Calculated properties

[r2SCAN meta-GGA] orthorhombic NiGe [Pnma], +1.6% uniaxial strain along [100], other dimensions held: density of states within about 0.2 eV of the Fermi energy = 0.300 states/eV per atom, strain energy = 2.600 meV/atom, uniaxial stress σ (positive in tension) = 3.907 GPa
[DFT-LDA] HfOTe [P3m1]: density of states within about 0.2 eV of the Fermi energy = 0.281 states/eV per atom, average vF = 3.242 10⁵ m/s
[LDA (VWN)] CuNiSe₂S₂ [P2/m]: density of states within about 0.2 eV of the Fermi energy = 0.540 states/eV per atom
[rev-vdW-DF2] Nb₂TaZrN₄ [P6̄m2], +3% uniaxial strain along [0001]: density of states within about 0.2 eV of the Fermi energy = 0.230 states/eV per atom, strain energy = 16.70 meV/atom, uniaxial stress σ (positive in tension) = 15.93 GPa
[rSCAN] ordered Ta₀.₅Nb₀.₅C [P6̄m2]: density of states within about 0.2 eV of the Fermi energy = 0.424 states/eV per atom, average vF = 6.243 10⁵ m/s
[r2SCAN meta-GGA] GeSiCSn [P3m1]: density of states within about 0.2 eV of the Fermi energy = 0.193 states/eV per atom
[PW91] InGaNAs [R3m], -1% uniaxial strain along [0001]: density of states within about 0.2 eV of the Fermi energy = 0.099 states/eV per atom
[r2SCAN meta-GGA] FeCoAl2 [Fm-3m] (remark: doubtful): density of states within about 0.2 eV of the Fermi energy = 0.574 states/eV per atom
[r²SCAN+rVV10] ReMoTe₄ [P6̄m2]: density of states within about 0.2 eV of the Fermi energy = 0.316 states/eV per atom, spin polarisation near the Fermi level = 78.26 %, max. atomic spin moment ms = 1.011 μB
[DFT (PBEsol)] AuNaCl₂ [Amm2]: density of states within about 0.2 eV of the Fermi energy = 0.088 states/eV per atom
[rSCAN] ordered SnSe₁.₅Te₀.₅ [P3m1], on the lattice of Mo2Se3Te: density of states within about 0.2 eV of the Fermi energy = 0.509 states/eV per atom
[rVV10] SnZnN₂ [P6̄m2]: density of states within about 0.2 eV of the Fermi energy = 0.285 states/eV per atom, average vF = 2.804 10⁵ m/s